Computed values

Q: What does ωB97M-V/SMD//B3LYP-D4 give for the second intermediate in the aqueous cleavage of the Si-Ge bond of SiH(GeH3)(OH)-GeH3 (a cluster model of SiGe) by F⁻ with NH4⁺ (3 further explicit waters, etchant at 1 mol/L, its parts already together, associative path; at this point: with the bond broken and a new group on the center)?
A: The IAO atomic charge at the Si centre is 1.30 e, the IAO atomic charge on the departing Ge atom is -0.37 e and the Wiberg bond order of the new Si–F bond is 0.59.

Q: What does PBEsol on HSE06 geometries give for Ba on Hf's site next to Ti on Hf's site in monoclinic HfO2 [P21/c] (charge -3, spin 1/2, about C1 symmetry, nucleus: Ti with 6 O at 1.83 to 2.24 Å, part of the defect and with the most spin) (remark: transition-metal guests' couplings missed their lab check; the orbital term is left out, and may be large)?
A: The ⁴⁷Ti anisotropic hyperfine coupling b (A∥ = a + 2b) is 15.0 MHz.

Task: estimate the ωB97M-V//ωB97X-D3(BJ) result for the gas-phase dissociative electron attachment e⁻ + LaCp2(SiH3) → LaCp2 + SiH3⁻ (remark: not checked against measurements).
Answer: thermodynamic energy threshold E_thr at 0 K 1.25 eV

Task: estimate the HSE06 result for V_O near the a-La2O3/a-HfO2 interface (at a depth of 1.3 Å in amorphous HfO2 from interface 1, with 3 Hf and 1 La nearest neighbors) (remark: one site in one model; a metastable level; the glass itself may hold the carrier; the defect moves or rebonds away from this site; a nearby site is lower; a lower state of another sort isn't counted; includes a wider rearrangement of the stack; a lower structure may be missing; this method missed its lab check; includes rebonding).
Answer: vertical trap level E_T − E_V(a-La2O3) for charge +1 → +2 1.96 eV and mass-weighted atomic displacement on charge capture or emission, ΔQ (+2/+1) 23.1 amu^½ Å

Task: estimate the DD-PBE0 result for interstitial O in amorphous In-Ga oxide (In:Ga = 1:5) (at a site where it rests at charge 0 as a peroxide ion, with O bonded to Ga at 2.00 Å, Ga at 2.02 Å, and O bonded to Ga at 1.86 Å, In at 2.52 Å, Fermi level at the conduction band minimum, against ½O2) (remark: a learned potential made the glass; not checked against measurements, and a related check on crystals missed; one site in one model; includes a lasting rearrangement of the glass).
Answer: charged-state formation energy (q = -2) -2.66 eV

Task: estimate the PBEsol on HSE06 geometries result for an O vacancy with added H (charge 0; spin moment 1 μB; 0.7 Å into the orthorhombic Hf0.5Zr0.5O2 from the interface; nearest its centre are H at 0.0 Å, Hf at 2.0 Å and Zr at 2.0 Å) in a stack of orthorhombic-phase (100) Hf0.5Zr0.5O2 on top of a-SiO2 (remark: atoms' shifts narrowly missed their lab check; one small model of the interface; the alloy is an ordered stand-in).
Answer: defect-induced initial-state Hf 4f core-level shift for one atom 3.1 Å from the defect center 0.01 eV and defect-induced initial-state O 1s core-level shift for one atom 3.2 Å from the defect center 0.17 eV

Task: estimate the HSE06 result for substitutional As on the Ga site near the interface of Al2O3 on cation-terminated In0.5Ga0.5As(001) (d = 3.1 Å into In0.5Ga0.5As, measured from interface 1 (Al2O3 on the upper, cation-terminated (001) face of In0.5Ga0.5As)) (remark: one site in one model; shallow levels aren't counted; the defect moves or rebonds away from this site).
Answer: lowest-energy charge state with the Fermi level at the In0.5Ga0.5As valence band edge 2 e and lowest-energy charge state with the Fermi level at the In0.5Ga0.5As CBM 0.00 e

Q: What does r2SCAN give for Ta dopant on the Si lattice site at the Shockley partial with 90° between its line and Burgers vector in silicon [#227] (Burgers vector 1/6⟨112⟩, line along ⟨110⟩, glide plane (111), core structure: glide set, with the double-period reconstruction, one defect per 15.4 Å of line) (remark: this method missed its lab check)?
A: The defect–dislocation binding energy at E_F = E_V + 0.07 eV, positive for attraction is 1.33 eV and the defect–dislocation binding energy at E_F = E_V + 0.59 eV, positive for attraction is 1.36 eV.